Calculated properties

formula	space group	functional	remark	E_mix (ref. HfTiO4 and ZrTiO4, both P21) [meV per atom]
HfZrTi2O8	P1	PBE	doubtful: it includes the strain energy of another functional's geometry	-0.175